Calculated properties

Calculations on Cd2Zn2TeSe3 (C2) with r2SCAN + SOC yield a ΔSO of 0.50 eV, a VB spin splitting of 0.00 meV and a conduction band spin-splitting energy of 0.00 meV. With r2SCAN + SOC, we obtain for Ba3SeS2 (C2/c) a ΔSO of 0.26 eV, a VB spin splitting of 0.00 meV, a valence-band spin-splitting coefficient α of 0.00 eV Å, a conduction band spin-splitting energy of 0.00 meV and a k-linear conduction-band spin-splitting coefficient of 0.00 eV Å. With r2SCAN + SOC, we obtain for Sc2Te3 (R-3m) a ΔSO of 0.89 eV, a VB spin splitting of 0.00 meV, a valence-band spin-splitting coefficient α of 0.00 eV Å, a conduction band spin-splitting energy of 0.00 meV and a k-linear conduction-band spin-splitting coefficient of 0.00 eV Å. With r2SCAN + SOC, we obtain for Cl15CoZr6 (Im-3m) a ΔSO of 0.004 eV, a VB spin splitting of 0.00 meV, a valence-band spin-splitting coefficient α of 0.00 eV Å, a ΔSO (conduction band) of 0.018 eV and a conduction band spin-splitting energy of 0.00 meV.